Simulation summary

formula & space group & case & method & remark & result \\
\hline
Ga6 Ni4 Y1 & No. 187 & $\mathrm{V_{Ga}}$ (q = 0) (12-fold site), 33-atom supercell, referenced to the pure elements & PET-OMat-S (machine-learned potential) & - & defect formation energy 1.58 eV \\
As2 Nb3 P1 & No. 44 & - & MACE-MPA-0 (machine-learned potential) & - & formation energy from the elements -0.76 eV atom⁻¹ \\
Zr2BiAs & P63/mmc & Mg substituting for Bi, 1 in 8 & rev-vdW-DF2 & doubtful: it includes the strain energy of another functional's geometry & ΔE$_{sub}$ 2.03 eV \\
Co3 Ge8 Ni5 & No. 6 & - & DFT (r2SCAN) & - & electronic density of states near the Fermi level (within about 0.4 eV) 0.357 states/eV per atom \\
B1 Sc3 Tl1 & No. 166 & $\mathrm{C_{B}}$, substituted fraction x = 1/7 & r²SCAN+D3(BJ) & - & ΔE$_{sub}$ -1.69 eV \\
O3 V1 & No. 12 & $\mathrm{Cl_{O}}$ (site 4 of 6), substituted fraction x = 1/24 & B1WC & - & computed largest gap near E$_F$ 1.726 eV; computed electronic gap between occupied and empty levels 1.091 eV; largest local spin magnetic moment μ$_{spin}$ 0.818 μ_B \\
In2 La4 O1 & No. 139 & (1 0 0) surface, 7.3 Å thick layer & MACE-MPA-0 (machine-learned potential) & - & γ$_{surf}$ 0.69 J m⁻² \\
Au1 Ga1 Mg2 Se4 & No. 121 & $\mathrm{V_{Ga}}$ (q = 0), supercell of 32 atoms & PBEsol+D3 & doubtful & net spin magnetic moment per cell 0.000 μ_B; largest local spin magnetic moment μ$_{spin}$ 0.000 μ_B \\
MgTaRh2 & P4/mmm & Nb substituting for Ta, 1 in 8 & hybrid DFT (HSE06) & - & ΔE$_{sub}$ -0.31 eV \\
Sc2MoO6 & P42/mnm & neutral Sc vacancy, 36-atom cell & DFT (r2SCAN) & - & net spin magnetic moment per cell 1 μ_B; largest local spin magnetic moment μ$_{spin}$ 0.924 μ_B \\
D03 Fe$_3$Ga & No. 225 & $\mathrm{Ru_{Fe}}$ (next to 8 Fe), substituted fraction x = 1/24 & DFT-PBEsol & - & ΔE$_{sub}$ 0.87 eV \\
Cd1 Hg2 Se2 Te1 & No. 36 & (1 1 0) surface, 19.8 Å thick layer & PBEsol+D3(BJ) & doubtful: it includes the strain energy of another functional's geometry & γ$_{surf}$ 0.41 J m⁻² \\